Calculated properties

| Compound | Space group | Method | Remark | Highest phonon wavenumber at q = 0 (without LO–TO splitting) [cm-1] |
|---|---|---|---|---|
| CuGeAsSe | R3m | DFT (r2SCAN) | without LO-TO splitting | 287 |
| orthorhombic intermetallic RuPt2 | Immm, #71 | PET-OMat-S (machine-learned potential) | without LO-TO splitting | 160 |